{"compound": "In₅Cu₂Ag₅", "space_group": "P3m1, #156", "method": "LDA", "average volume per atom [Å³/atom]": 18}
{"compound": "PtSn₂S₃Se₃", "space_group": "Cm, #8", "system": "+0.8% biaxial strain in the (001) plane", "method": "rVV10", "calculated E_gap [eV]": 0.4}
{"compound": "Zr₂HfPb₃O₉", "space_group": "Cmmm, #65", "method": "r2SCAN", "remark": "doubtful", "electron effective mass m* [m0]": 0.31}
{"compound": "Ru₂CB", "space_group": "R3̄m, #166", "method": "LDA", "average volume per atom [Å³/atom]": 10}